| Crystal | Space group | Case | Method | Largest on-site spin moment [μ_B] | lab value |
|---|---|---|---|---|---|
| Ca3MnNb2O9 | P-3m1, no. 164 | - | PBE+U | 4.560 | - |
| rhodochrosite (MnCO3) | - | AFM stacking of FM (0001) layers | PBEsol+U | 4.636 | MnCO3 (calcite, R-3c): ordered moment 5 μB (for Mn) |